SevenNet-l3i5+D3(BJ) (machine-learned potential) predicts that Ag$_4$SF$_2$ [I4/mmm] (remark: without LO-TO splitting) has a highest phonon wavenumber at q = 0 (without LO–TO splitting) of 359 1/cm.